Simulation summary

* MoVS4 (No. 187): HSE net magnetic moment μ 0.17 Bohr magnetons per atom
* GeSb2S2Te2 (No. 160), (0001)-plane biaxial strain: +3%: rVV10 mean atomic volume 29.0 Å^3/atom
* Y2Sc2InN5 (No. 107), (001)-plane biaxial strain: -1%: MACE-MPA-0 (machine-learned potential) energy difference ΔE with respect to the unstrained lattice 2.849 meV per atom, avg. in-plane stress (+ = tension) -3.450 GPa
* MnTi2O4 (Fd-3m), +1.5% uniaxial strain along [110], other dimensions held: TPSS DOS within ~0.4 eV of EF 0.506 states/eV per atom, spin polarisation near the Fermi level -51.77 %, maximum site-projected spin moment 4.193 Bohr magnetons
* LaAl2Ge2 (P-3m1), -0.75% biaxial strain in the (0001) plane: GGA-PBEsol (remark: without LO-TO splitting) top zone-centre optical mode 301 1/cm
* MgScS2I (No. 119): GW (G₀W₀@PBE) computed minimum direct band gap 3.979 eV
* zinc-blende InP (F-43m), +2.4% uniaxial strain along [001], other dimensions held: PBE+D3(BJ) energy difference ΔE with respect to the unstrained lattice 4.127 meV per atom, uniaxial stress σ (positive in tension) 2.150 GPa
* Cs2CuYCl6 (No. 225): GGA-PBEsol E_form -1.88 eV/atom
* Ga2PAs (No. 216): GGA-PBEsol E_form -0.35 eV/atom
* NbTaSi2 (No. 25): GGA-PBE DOS within ~0.2 eV of EF 0.378 states/eV per atom
* Y3Sc2GaN6 (No. 8): GGA-PBEsol mean distance between the gallium site and the 6 closest atoms 2.273 Å
* PtCo3GeSi3 (R3): r²SCAN DOS within ~0.2 eV of EF 0.442 states/eV per atom